Computed values

NaHoNiWO6 (space group P21) / r2SCAN+U / 5d-projected electron count per Ho site in the occupied bands: 1.2 / holmium 5d band centre (filled states only, valence band top at zero): -3.07 eV / 3d-projected electron count per Ni site in the occupied bands: 8.2 / nickel 3d band centre (filled states only, valence band top at zero): -2.41 eV / 5d-projected electron count per W site in the occupied bands: 3.0 / tungsten 5d band centre (filled states only, valence band top at zero): -4.50 eV